Calculated properties

Pt2ZrMgSb2 [I-42d] by r²SCAN → Sb 5p orbital occupancy per atom 3.8, barycentre of the filled part of the Sb 5p band referenced to the valence band edge E_v -3.97 eV
Ba8Sb3AsI4 [R-3m] by r²SCAN+rVV10 → Ba 5p orbital occupancy per atom 6.0, barycentre of the filled part of the Ba 5p band referenced to the valence band edge E_v -13.23 eV, Sb 5s orbital occupancy per atom 1.8, barycentre of the filled part of the Sb 5s band referenced to the valence band edge E_v -7.27 eV, Sb 5p orbital occupancy per atom 5.0, barycentre of the filled part of the Sb 5p band referenced to the valence band edge E_v -0.44 eV
Al2Ta3TiC2 [P3m1] by r²SCAN → C 2p orbital occupancy per atom 3.3, C 2p-band center vs. E_F (occupied states) -4.75 eV
FeCm3O6 [Cmc21] by r²SCAN+U → Fe 3d orbital occupancy per atom 5.8, barycentre of the filled part of the Fe 3d band referenced to the valence band edge E_v -5.75 eV, per-atom curium 6d orbital population (occupied states) 1.2, mean energy of filled Cm 6d states referenced to the top of the valence band -3.50 eV, per-atom curium 5f orbital population (occupied states) 7.1, mean energy of filled Cm 5f states referenced to the top of the valence band -1.18 eV
Ga3La3Ge [Imm2] by r²SCAN → La 5d orbital occupancy per atom 2.1, La 5d-band center vs. E_F (occupied states) -1.56 eV, La 4f orbital occupancy per atom 0.1, La 4f-band center vs. E_F (occupied states) -1.28 eV, Ga 4s orbital occupancy per atom 1.1, Ga 4s-band center vs. E_F (occupied states) -6.12 eV
GaAu2MgBa [I-4m2] by r²SCAN → Ba 5p orbital occupancy per atom 6.0, Ba 5p-band center vs. E_F (occupied states) -13.78 eV, Au 5d orbital occupancy per atom 9.7, Au 5d-band center vs. E_F (occupied states) -4.94 eV, Ga 4s orbital occupancy per atom 1.6, Ga 4s-band center vs. E_F (occupied states) -6.07 eV
PtNi3Te8 [C2/m] by r²SCAN+rVV10 → Te 5p orbital occupancy per atom 4.2, Te 5p-band center vs. E_F (occupied states) -3.68 eV
Al4Au3CuBa2 [P-4m2] by r²SCAN → Al 3p orbital occupancy per atom 2.5, Al 3p-band center vs. E_F (occupied states) -2.73 eV
Sn5Li2Cl12 [C2/m] by r²SCAN+rVV10 → Sn 5s orbital occupancy per atom 1.9, barycentre of the filled part of the Sn 5s band referenced to the valence band edge E_v -4.94 eV, Sn 5p orbital occupancy per atom 1.3, Cl 3p orbital occupancy per atom 5.5, barycentre of the filled part of the Cl 3p band referenced to the valence band edge E_v -2.91 eV
Ru2LaSi2N [I4/mmm] by r²SCAN → La 5d orbital occupancy per atom 1.6, La 5d-band center vs. E_F (occupied states) -2.97 eV, La 4f orbital occupancy per atom 0.2, La 4f-band center vs. E_F (occupied states) -2.16 eV, Ru 4d orbital occupancy per atom 7.6, Ru 4d-band center vs. E_F (occupied states) -2.35 eV
Y6MnBi2 [P-62m] by r²SCAN+rVV10 → Y 4d orbital occupancy per atom 2.1, Y 4d-band center vs. E_F (occupied states) -1.69 eV, Mn 3d orbital occupancy per atom 5.5, Mn 3d-band center vs. E_F (occupied states) -3.20 eV, Bi 6s orbital occupancy per atom 1.6, Bi 6s-band center vs. E_F (occupied states) -11.56 eV
Ga7AlP8 [F-43m] by r²SCAN → Ga 4s orbital occupancy per atom 1.0, barycentre of the filled part of the Ga 4s band referenced to the valence band edge E_v -7.14 eV, Ga 4p orbital occupancy per atom 1.9, Al 3p orbital occupancy per atom 1.7, P 3p orbital occupancy per atom 3.8, barycentre of the filled part of the P 3p band referenced to the valence band edge E_v -2.98 eV
In2ZnRh2 [Immm] by r²SCAN → Rh 4d orbital occupancy per atom 8.6, Rh 4d-band center vs. E_F (occupied states) -2.31 eV, Zn 3d orbital occupancy per atom 10, Zn 3d-band center vs. E_F (occupied states) -7.27 eV, In 5s orbital occupancy per atom 1.1, In 5s-band center vs. E_F (occupied states) -5.97 eV
PaPtMnO6 [C2/c] by r²SCAN → Pa 5f orbital occupancy per atom 1.6, barycentre of the filled part of the Pa 5f band referenced to the valence band edge E_v -2.80 eV, O 2p orbital occupancy per atom 4.7, barycentre of the filled part of the O 2p band referenced to the valence band edge E_v -3.76 eV
Zr3Co2Zn9 [Immm] by r²SCAN → Zr 4d orbital occupancy per atom 3.6, Zr 4d-band center vs. E_F (occupied states) -1.94 eV, Co 3d orbital occupancy per atom 8.0, Co 3d-band center vs. E_F (occupied states) -2.12 eV, Zn 3d orbital occupancy per atom 9.9, Zn 3d-band center vs. E_F (occupied states) -7.43 eV
Rh3TiLa2As4 [P-4m2] by r²SCAN → Rh 4d orbital occupancy per atom 8.3, Rh 4d-band center vs. E_F (occupied states) -2.79 eV, As 4s orbital occupancy per atom 1.5, As 4s-band center vs. E_F (occupied states) -11.75 eV, As 4p orbital occupancy per atom 3.5, As 4p-band center vs. E_F (occupied states) -4.02 eV
Pt8Pd2Cr [C2/m] by r²SCAN → Cr 3d orbital occupancy per atom 4.8, Cr 3d-band center vs. E_F (occupied states) -2.26 eV, Pd 4d orbital occupancy per atom 9.3, Pd 4d-band center vs. E_F (occupied states) -2.77 eV, Pt 5d orbital occupancy per atom 8.9, Pt 5d-band center vs. E_F (occupied states) -3.45 eV
In6ZnY [P4/mmm] by r²SCAN → Y 4d orbital occupancy per atom 2.3, Y 4d-band center vs. E_F (occupied states) -1.95 eV, Zn 3d orbital occupancy per atom 10, Zn 3d-band center vs. E_F (occupied states) -7.39 eV, In 5s orbital occupancy per atom 1.2, In 5s-band center vs. E_F (occupied states) -5.06 eV
Al2In2Au6Sr [C2/m] by r²SCAN → Au 5d orbital occupancy per atom 9.7, Au 5d-band center vs. E_F (occupied states) -4.93 eV, In 5s orbital occupancy per atom 1.4, In 5s-band center vs. E_F (occupied states) -5.61 eV, In 5p orbital occupancy per atom 2.3, In 5p-band center vs. E_F (occupied states) -3.75 eV
Ba2PdUS5 [Cmc21] by r²SCAN+rVV10 → Ba 5p orbital occupancy per atom 6.0, Ba 5p-band center vs. E_F (occupied states) -12.64 eV, Pd 4d orbital occupancy per atom 9.0, Pd 4d-band center vs. E_F (occupied states) -2.82 eV, U 6d orbital occupancy per atom 2.6, U 5f orbital occupancy per atom 2.9
Pt5NiFe4 [P4/mmm] by r²SCAN → Fe 3d orbital occupancy per atom 6.5, Fe 3d-band center vs. E_F (occupied states) -3.31 eV, Ni 3d orbital occupancy per atom 8.7, Ni 3d-band center vs. E_F (occupied states) -2.01 eV, Pt 5d orbital occupancy per atom 9.0, Pt 5d-band center vs. E_F (occupied states) -3.78 eV
LaBa2Se3 [P-3m1] by r²SCAN+rVV10 → Ba 5p orbital occupancy per atom 6.0, Ba 5p-band center vs. E_F (occupied states) -14.28 eV, La 5d orbital occupancy per atom 2.1, La 4f orbital occupancy per atom 0.2, La 4f-band center vs. E_F (occupied states) -3.02 eV, Se 4p orbital occupancy per atom 5.1
La6PdAg5 [Cmmm] by r²SCAN → Ag 4d orbital occupancy per atom 9.7, Ag 4d-band center vs. E_F (occupied states) -5.07 eV
Hf3GeO8 [I-42m] by r²SCAN → O 2p orbital occupancy per atom 5.0, barycentre of the filled part of the O 2p band referenced to the valence band edge E_v -2.48 eV
In4Pd2SrBa [Amm2] by r²SCAN → In 5p orbital occupancy per atom 2.3, In 5p-band center vs. E_F (occupied states) -2.46 eV
LaBaSi4N7 [P63mc] by r²SCAN → Si 3p orbital occupancy per atom 1.2, barycentre of the filled part of the Si 3p band referenced to the valence band edge E_v -4.68 eV, N 2p orbital occupancy per atom 4.4, barycentre of the filled part of the N 2p band referenced to the valence band edge E_v -2.98 eV
N2H7ScF4 [C2] by r²SCAN+rVV10 → F 2p orbital occupancy per atom 5.6, barycentre of the filled part of the F 2p band referenced to the valence band edge E_v -2.01 eV
LiCaMoF6 [P42nm] by r²SCAN+U → Mo 4d orbital occupancy per atom 3.8, barycentre of the filled part of the Mo 4d band referenced to the valence band edge E_v -2.37 eV, F 2p orbital occupancy per atom 5.7, barycentre of the filled part of the F 2p band referenced to the valence band edge E_v -4.19 eV
UPbTl2Se4 [P2/m] by r²SCAN+rVV10 → Tl 6s orbital occupancy per atom 1.9, barycentre of the filled part of the Tl 6s band referenced to the valence band edge E_v -4.90 eV, Tl 6p orbital occupancy per atom 0.9, Pb 6s orbital occupancy per atom 1.9, barycentre of the filled part of the Pb 6s band referenced to the valence band edge E_v -7.27 eV, Pb 6p orbital occupancy per atom 1.6
Na2Mg2US6 [C2/m] by r²SCAN → U 6d orbital occupancy per atom 2.9, U 5f orbital occupancy per atom 2.8, barycentre of the filled part of the U 5f band referenced to the valence band edge E_v -1.10 eV, S 3p orbital occupancy per atom 4.8, barycentre of the filled part of the S 3p band referenced to the valence band edge E_v -1.65 eV
Ga4Au3MgLa2 [P-4m2] by r²SCAN → La 5d orbital occupancy per atom 2.1, La 5d-band center vs. E_F (occupied states) -2.26 eV, La 4f orbital occupancy per atom 0.2, La 4f-band center vs. E_F (occupied states) -1.70 eV, Au 5d orbital occupancy per atom 9.5, Au 5d-band center vs. E_F (occupied states) -5.14 eV
EuCrP2O8 [C2/c] by r²SCAN+U → P 3p orbital occupancy per atom 1.0, P 3p-band center vs. E_F (occupied states) -6.05 eV, O 2p orbital occupancy per atom 5.0, O 2p-band center vs. E_F (occupied states) -3.79 eV